1. isolated slab with 8 metal-atom layers built from bulk ferroelectric Pca21 HfO₂ in the (011) orientation, polar direction c, strained +3% along both in-plane directions, compensating ions added per 39 Å² cell: 1 OH⁻ on the positive side, 1 H⁺ on the negative side: r2SCAN on r2SCAN+rVV10 geometries (remark: not checked against measurements; sensitive to the arrangement of H) vacuum level of the positively polarized surface relative to the negatively polarized surface 1.81 eV
2. isolated slab with 4 metal-atom layers built from bulk ferroelectric Pca21 Hf₀.₅Zr₀.₅O₂ in the (011) orientation, [001] polar axis, Hf and Zr on alternating atomic planes, adsorption of 3 H₂O per face plus transfer of 1 H⁺ from the positive to the negative face in each 37 Å² cell: PBEsol on r2SCAN+rVV10 geometries (remark: not checked against measurements; sensitive to the arrangement of H) vacuum level of the positively polarized surface relative to the negatively polarized surface 0.76 eV
3. a free-standing (111) film of 4 cation layers cut from polar orthorhombic (Pca21) ZrO2, polar axis c, with 1 × (OH⁻ added on the positive face and H⁺ added on the negative face) per 46 Å² cell: r2SCAN on r2SCAN+rVV10 geometries (remark: not checked against measurements; sensitive to the arrangement of H) vacuum level of the positively polarized surface relative to the negatively polarized surface 0.34 eV